Calculated properties

zinc telluride (ZnTe) by NEVPT2 → ligand-field excitation energy to the ⁴T_1(F) state of cobalt(II) 0.739 eV, d–d excitation energy to the ⁴T_1(P) state of Co(II) 2.29 eV
B3 magnesium selenide by NEVPT2 → ligand-field excitation energy to the ⁴T_1(F) state of cobalt(II) 0.722 eV, d–d excitation energy to the ⁴T_1(P) state of Co(II) 2.30 eV
MgCdTe₂ (P4̄m2, #115) by NEVPT2 → ligand-field excitation energy to the ⁴T_1(F) state of cobalt(II) 0.613 eV, d–d excitation energy to the ⁴T_1(P) state of Co(II) 2.22 eV
BeCdGe₂P₄ (I4̄, #82) by NEVPT2 → ligand-field excitation energy to the ⁴T_1(F) state of cobalt(II) 1.176 eV, d–d excitation energy to the ⁴T_1(P) state of Co(II) 2.51 eV